free pair of neutral mercury and bismuth atoms, lowest potential curve found, separated-atom asymptote set to zero / scalar-relativistic MP2 (remark: not checked against measurements; lacks spin-orbit coupling, which matters here) / interatomic potential at 2 Å 5.859 eV / interatomic potential at 2.2 Å 2.490 eV / interatomic potential at 2.4 Å 1.207 eV / interatomic potential at 2.6 Å 0.569 eV / interatomic potential at 2.8 Å 0.226 eV / interatomic potential at 3 Å 0.068 eV
free pair of neutral calcium and indium atoms, lowest potential curve found, separated-atom asymptote set to zero / scalar-relativistic CCSD(T) (remark: not checked against measurements) / interatomic potential at 1.3 Å 50.59 eV / interatomic potential at 1.4 Å 35.51 eV / interatomic potential at 1.5 Å 25.14 eV / interatomic potential at 1.6 Å 17.95 eV / interatomic potential at 1.8 Å 9.387 eV / interatomic potential at 2 Å 4.953 eV
an isolated pair of neutral Kr atoms, lowest electronic state found, relative to the separate atoms / scalar-relativistic MP2 (remark: the same calculation in r2SCAN missed its lab check on noble gases' repulsion below 80 eV) / interatomic potential at 2 Å 8.538 eV / interatomic potential at 2.2 Å 4.625 eV / interatomic potential at 2.4 Å 2.441 eV / interatomic potential at 2.6 Å 1.251 eV / interatomic potential at 2.8 Å 0.618 eV / interatomic potential at 3 Å 0.290 eV
free pair of neutral chlorine and zinc atoms, lowest potential curve found, separated-atom asymptote set to zero / scalar-relativistic MP2 (remark: not checked against measurements) / interatomic potential at 0.2 Å 9616.9 eV / interatomic potential at 0.25 Å 5982.5 eV / interatomic potential at 0.3 Å 3858.5 eV / interatomic potential at 0.35 Å 2593.3 eV / interatomic potential at 0.4 Å 1819.6 eV / interatomic potential at 0.45 Å 1327.2 eV
free pair of neutral cadmium and tellurium atoms, lowest potential curve found, separated-atom asymptote set to zero / scalar-relativistic ωB97M-V (remark: not checked against measurements) / interatomic potential at 0.35 Å 9256.9 eV / interatomic potential at 0.4 Å 6438.6 eV / interatomic potential at 0.45 Å 4678.7 eV / interatomic potential at 0.5 Å 3481.3 eV / interatomic potential at 0.6 Å 1978.9 eV / interatomic potential at 0.7 Å 1150.4 eV
free pair of neutral beryllium and sodium atoms, lowest potential curve found, separated-atom asymptote set to zero / scalar-relativistic Hartree-Fock (remark: not checked against measurements) / interatomic potential at 0.05 Å 9152.4 eV / interatomic potential at 0.07 Å 5876.6 eV / interatomic potential at 0.1 Å 3535.7 eV / interatomic potential at 0.125 Å 2496.5 eV / interatomic potential at 0.15 Å 1838.0 eV / interatomic potential at 0.2 Å 1089.2 eV
free pair of neutral potassium and tantalum atoms, lowest potential curve found, separated-atom asymptote set to zero / scalar-relativistic r²SCAN (remark: not checked against measurements; lacks spin-orbit coupling, which matters here) / interatomic potential at 1 Å 143.4 eV / interatomic potential at 1.1 Å 93.84 eV / interatomic potential at 1.2 Å 62.29 eV / interatomic potential at 1.3 Å 41.66 eV / interatomic potential at 1.4 Å 27.97 eV / interatomic potential at 1.5 Å 18.75 eV
free pair of neutral iron and tellurium atoms, lowest potential curve found, separated-atom asymptote set to zero / scalar-relativistic MP2 (remark: not checked against measurements) / interatomic potential at 1.5 Å 15.94 eV / interatomic potential at 1.6 Å 9.834 eV / interatomic potential at 1.8 Å 2.312 eV / interatomic potential at 2 Å -0.752 eV / interatomic potential at 2.2 Å -1.709 eV
free pair of neutral nitrogen and calcium atoms, lowest potential curve found, separated-atom asymptote set to zero / scalar-relativistic MP2 (remark: not checked against measurements) / interatomic potential at 1 Å 23.53 eV / interatomic potential at 1.1 Å 14.04 eV / interatomic potential at 1.2 Å 8.502 eV / interatomic potential at 1.3 Å 5.069 eV / interatomic potential at 1.4 Å 2.772 eV / interatomic potential at 1.5 Å 1.180 eV
free pair of neutral titanium and yttrium atoms, lowest potential curve found, separated-atom asymptote set to zero / scalar-relativistic CCSD(T) (remark: not checked against measurements) / interatomic potential at 0.8 Å 316.7 eV / interatomic potential at 0.9 Å 195.2 eV / interatomic potential at 1 Å 124.8 eV / interatomic potential at 1.1 Å 80.04 eV / interatomic potential at 1.2 Å 51.67 eV / interatomic potential at 1.3 Å 33.32 eV
free pair of neutral sulfur and molybdenum atoms, lowest potential curve found, separated-atom asymptote set to zero / scalar-relativistic r²SCAN (remark: not checked against measurements) / interatomic potential at 0.2 Å 12034.3 eV / interatomic potential at 0.25 Å 7366.3 eV / interatomic potential at 0.3 Å 4835.2 eV / interatomic potential at 0.35 Å 3366.9 eV / interatomic potential at 0.4 Å 2398.5 eV / interatomic potential at 0.45 Å 1708.1 eV
free pair of neutral silver and antimony atoms, lowest potential curve found, separated-atom asymptote set to zero / scalar-relativistic ωB97M-V (remark: not checked against measurements) / interatomic potential at 2.4 Å -1.431 eV
free pair of neutral potassium and iron atoms, lowest potential curve found, separated-atom asymptote set to zero / scalar-relativistic r²SCAN (remark: not checked against measurements) / interatomic potential at 1.1 Å 42.52 eV / interatomic potential at 1.2 Å 27.35 eV / interatomic potential at 1.3 Å 17.52 eV / interatomic potential at 1.4 Å 11.26 eV / interatomic potential at 1.5 Å 7.367 eV / interatomic potential at 1.6 Å 5.019 eV
free pair of neutral boron and tin atoms, lowest potential curve found, separated-atom asymptote set to zero / scalar-relativistic r²SCAN (remark: not checked against measurements) / interatomic potential at 0.125 Å 11358.3 eV / interatomic potential at 0.15 Å 8279.0 eV / interatomic potential at 0.2 Å 4880.6 eV / interatomic potential at 0.25 Å 3071.8 eV / interatomic potential at 0.3 Å 2018.7 eV / interatomic potential at 0.35 Å 1386.4 eV
free pair of neutral bromine and lanthanum atoms, lowest potential curve found, separated-atom asymptote set to zero / scalar-relativistic MP2 (remark: not checked against measurements) / interatomic potential at 0.4 Å 5303.9 eV / interatomic potential at 0.45 Å 3759.0 eV / interatomic potential at 0.5 Å 2762.4 eV / interatomic potential at 0.7 Å 954.1 eV / interatomic potential at 0.8 Å 575.4 eV / interatomic potential at 0.9 Å 365.4 eV
free pair of neutral helium and boron atoms, lowest potential curve found, separated-atom asymptote set to zero / scalar-relativistic Hartree-Fock (remark: not checked against measurements) / interatomic potential at 0.25 Å 218.2 eV / interatomic potential at 0.3 Å 153.7 eV / interatomic potential at 0.35 Å 110.1 eV / interatomic potential at 0.4 Å 79.65 eV / interatomic potential at 0.45 Å 58.10 eV / interatomic potential at 0.5 Å 42.66 eV